First-principles data

* a Si dangling bond (backed by two Si and one O) with B in place of the Si near the interface of HfO2 on Si(001), 0.5 Å into the Si from interface 1, the upper (001) face of Si against HfO2: DFT-HSE06 (remark: one site in one model; not checked against measurements) passivation reaction energy (negative if exothermic) exchanging atoms with α-rhombohedral B and Si (Fermi level at mid-gap of Si) -0.06 eV
* SiO2 on Si(001), Si dangling bond (backed by three Si, a model of the Pb1 centre) with B in place of the Si near the interface, 0.7 Å into the Si from interface 2: HISS (remark: one site in one model; not checked against measurements) passivation reaction energy (negative if exothermic) exchanging atoms with α-rhombohedral B and Si (Fermi level at mid-gap of Si) 0.57 eV